## CaGeRu2Si (I4mm)
r2SCAN results
heat of formation: -0.7 eV/atom

## CuGa2Sr3 (Pnma)
r2SCAN results
heat of formation: -0.3 eV/atom

## C12H13F3N2O5 (P1)
r2SCAN+rVV10 results
heat of formation: -0.6 eV/atom

## P2Rb4S6 (P21/c)
r2SCAN+rVV10 results
heat of formation: -1.1 eV/atom

## Sc2Si2W (P4/mbm)
r2SCAN results
heat of formation: -0.6 eV/atom

## C4H3NO3 (P21/c)
r2SCAN+rVV10 results
heat of formation: -0.6 eV/atom

## GeLa2NNi (P21/m)
r2SCAN results
heat of formation: -1.0 eV/atom

## Ag3CuF7 (Cm)
r2SCAN results
heat of formation: -1.4 eV/atom

## C5H9O4PS (Pna21)
r2SCAN+rVV10 results
heat of formation: -0.5 eV/atom

## CaRhZn11 (C2/m)
r2SCAN results
heat of formation: -0.2 eV/atom

## Si6V5W5 (Cm)
r2SCAN results
heat of formation: -0.4 eV/atom

## Bi6Ca4O13 (Amm2)
r2SCAN results
heat of formation: -2.0 eV/atom

## LaLi6Pd2 (P4/mmm)
r2SCAN results
heat of formation: -0.3 eV/atom

## Ag2GaMg4Zn2 (P-1)
r2SCAN results
heat of formation: -0.1 eV/atom

## BaKO8Ru2 (C2/m)
r2SCAN results
heat of formation: -1.5 eV/atom

## MgNb4O12V (P1)
r2SCAN+U results
heat of formation: -2.9 eV/atom